First-principles data

Q: What does r2SCAN molecular dynamics give for the recoil ejection of F from the surface of Si(110) with singly terminated top-layer atoms (0.8 per nm² carrying F instead of H, any others keeping H) (kick along the outward normal to the F atom, which has 1 F-Si bond to the surface and is outermost, 1.25 nm² cell at 0 K, one trajectory after a recoil of 7.016 eV)?
A: The kinetic energy of the F along the normal (at 6.61 fs) is 5.66 eV, the kinetic energy of the F along the normal (at 14.26 fs) is 3.89 eV, the kinetic energy of the F along the normal (at 23.14 fs) is 2.58 eV, the kinetic energy of the F along the normal (at 33.64 fs) is 1.71 eV, the kinetic energy of the F along the normal (at 45.64 fs) is 1.23 eV and the kinetic energy of the F along the normal (at 60.64 fs) is 0.95 eV.